Computed values

reaction Cu(dmap)2* → Cu(dmap)* + dmap* on Al-terminated θ-CuAl2(001) precovered with 21.9 Cu per nm², 1.83 nm² cell, dmap: 1-dimethylamino-2-propoxide
functional: rev-vdW-DF2
remark: the layer has a lower arrangement that the search missed; the saddle has no imaginary mode on a rigid slab; the layer rearranges into a lower form than its reference; the layer is metastable
TS Cu···O distance (bond cleavage): 3.43 angstrom
Bader charge on the adsorbate in the transition state (net): -0.81 e
ZPE correction to the forward barrier: -0.01 eV